Computed values

compound, symmetry, case, theory, result
Pd2RhSc5, Pbam, -, r2SCAN, "ω_p 2.15 eV; v_F,rms 2.35 ×10⁵ m/s; ρ_0λ product 27.2 ×10⁻¹⁶ Ω m²; lowest plasma frequency ω_p 1.76 eV; max. plasma freq. 2.68 eV; ρλ product along the best axis 19.7 ×10⁻¹⁶ Ω m²"
Cs2GdScS4, P-3m1, -, r2SCAN+rVV10, formation energy per atom -2.1 eV/atom
Cl6Fr2NaV, Fm-3m, -, r2SCAN+U+rVV10 shifted to the HSE06 gap, "refractive index in the long-wavelength limit 1.76; ion-clamped dielectric constant 3.11; real part of the complex refractive index at 589 nm 1.80; Abbe value 30; E_onset (direct absorption, α = 1/μm) 3.11 eV; computed optical absorption onset relative to E_g 0.12 eV"
Ca4IrRh, C2/c, 193Ir Mössbauer spectroscopy, r2SCAN, isomeric shift of iridium referred to Ir metal 2.19 mm/s
KLiN2Ti, C2/m, -, r2SCAN, average electron effective mass 1.40 m₀
K2Cu2MnCl6, C2/m, -, r2SCAN+U+rVV10, Néel transition temperature 3.9 K; magnetic ordering temperature in the mean-field approximation 9.8 K; Curie–Weiss θ -15 K
GaMnSi, I4/mmm, -, r2SCAN, average interband dielectric loss factor ε″ over the 800–2500 nm band 13
NiPd7Cu4, P-1, -, r2SCAN, ρλ along the worst axis 20.0 ×10⁻¹⁶ Ω m²; charge-current spin polarization P_j 40 %
AgO6PtSb, P-31c, -, HSE06, largest absolute integrated magnetization in any Ag atomic sphere 0.69 μ_B; largest absolute integrated magnetization in any O atomic sphere 0.14 μ_B
Al5Ca4Ge6, Cmc21, -, r2SCAN, computed E_gap 0.0 eV
CrNi5Sb, P4/mmm, -, r2SCAN, Cr–Ni nearest-neighbor distance 2.49 Å; NN Ni–Ni separation 2.49 Å; Ni–Sb nearest-neighbor distance 2.56 Å
C9H10ClNO3, Cc, -, r2SCAN+rVV10, number of 2p electrons per nitrogen atom in filled states 4.1; N 2p-band center vs. VBM (occupied states) -5.73 eV; number of 3p electrons per chlorine atom in filled states 5.1; Cl 3p-band center vs. VBM (occupied states) -2.18 eV
Fr2PuO3, Cmc21, -, r2SCAN+U, formation energy per atom -2.4 eV/atom
BiO4Pb2Rb, C2, -, r2SCAN, number of 4p electrons per rubidium atom in filled states 5.9; Rb 4p-band center vs. VBM (occupied states) -10.05 eV; number of 6s electrons per lead atom in filled states 1.7; Pb 6s-band center vs. VBM (occupied states) -5.83 eV; number of 6p electrons per lead atom in filled states 1.2; Pb 6p-band center vs. VBM (occupied states) -2.22 eV
B2Ir2Rh, P21/m, -, r2SCAN, "ε″ (interband, 0.5 eV) 63; ε″ (interband, 0.75 eV) 53; ε″ (interband, 1 eV) 37; ε″ (interband, 1.25 eV) 27; ε″ (interband, 1.5 eV) 24; ε″ (interband, 2 eV) 19"
Al5Fe2Zr, Cmme, -, r2SCAN, formation energy per atom -0.4 eV/atom
Al3Cs2F12K, R-3m, -, r2SCAN, average volume per atom 15 A^3/atom
O6Sc2TiV, R3, -, r2SCAN+U, E_hull 31 meV per atom; density 4.28 g/cc
F8RbTl2, C2/m, -, r2SCAN, total m_s (with SOC) 1.00 μB per formula unit
C18H16CdN14O2, P-1, -, r2SCAN+rVV10, average electron effective mass 5.00 m₀
Ca7N2Si3, P2/m, -, r2SCAN, number of 3p electrons per silicon atom in filled states 3.8; normalized first moment of the occupied Si 3p projected density of states about E_F -1.52 eV; number of 2p electrons per nitrogen atom in filled states 4.9; normalized first moment of the occupied N 2p projected density of states about E_F -1.92 eV
Sc3InB4, Pmmm, -, r2SCAN, reflectivity for light of wavelength 450 nm 42 %; reflectivity for light of wavelength 550 nm 42 %; reflectivity for light of wavelength 633 nm 44 %; reflectivity for light of wavelength 650 nm 45 %
LiO5PZr, C2/c, -, r2SCAN, number of 4d electrons per zirconium atom in filled states 1.7; Zr 4d-band center vs. VBM (occupied states) -3.13 eV; number of 3p electrons per phosphorus atom in filled states 1.0; P 3p-band center vs. VBM (occupied states) -5.23 eV; number of 2p electrons per oxygen atom in filled states 5.0; O 2p-band center vs. VBM (occupied states) -2.51 eV
Ba2LaPd9, R-3m, -, r2SCAN, DOS(E_F) 0.45 per eV per atom